Calculated properties

formula, symmetry, system, theory, remark, result
aluminum nitride (AlN), -, "C_Al, neutral charge state, spin S = 1/2, off-site relaxation of carbon, concentration 1x10^20 cm^-3", PBEsol (partly with r2SCAN force constants) + T-matrix and Boltzmann transport, the same calculation in r2SCAN missed its lab check; leaves out scattering by the defect's spin or reorientation, in-plane (⊥ c) lattice thermal conductivity at room temperature 179 W/mK; κ_L ∥ c at room temperature 168 W/mK
4H-silicon carbide, -, "Cu_C, 4H, C(k) site, q = +3, off-center Cu, no phonon-carrier scattering, n_def = 1×10²⁰ cm⁻³, orientational average", HSE06 (partly with r2SCAN force constants) + T-matrix and Boltzmann transport, "the same calculation in r2SCAN missed its lab check on dopants that give free carriers; may not be converged in the phonon mesh; from a small supercell, whose images affect the defect strongly", lattice thermal conductivity at room temperature with defect scattering from the mass difference only 231 W/mK
alpha-alumina, "R-3c, rhombohedral", "Co_Al, 1 × 10^20 defects per cm^3, each with charge -1 and 3 unpaired electrons, no scattering by free carriers, mean over crystal directions", r2SCAN + T-matrix and Boltzmann transport, this method missed its lab check on dopants that give free carriers; the defect's scattering is probably a little low; leaves out scattering by the defect's spin or reorientation, lattice thermal conductivity κ_L at room temperature including only the force-constant perturbation of the defect 36.7 W/mK
carbon (C), "Fd-3m, cubic", "Si_i, -1 charge state with 1 unpaired e⁻, excluding scattering by free carriers", r2SCAN + T-matrix and Boltzmann transport, this method missed its lab check on dopants that give free carriers; leaves out scattering by the defect's spin or reorientation, "lattice contribution to the thermal conductivity at room temperature with 1 × 10¹⁷ defects per cm³ 2320 W/mK; κ_lat(300 K) at a defect concentration of 1×10¹⁸ cm⁻³ 2150 W/mK; k_L (300 K, defect conc. 1e19 cm⁻³) 1420 W/mK; κ_L at room temperature with 1 × 10²⁰ defects/cm³ 557 W/mK"
indium gallium zinc oxide (ZnInGaO4), "R3m, rhombohedral", "As_Zn, ordered host, defect charge +1, defect density 1E20/cm³, carrier scattering of phonons omitted, direction-averaged", r2SCAN + T-matrix and Boltzmann transport, "this method missed its lab check on dopants that give free carriers; the real, disordered material conducts heat much less well", lattice thermal conductivity at room temperature with defect scattering from the mass difference only 24.6 W/mK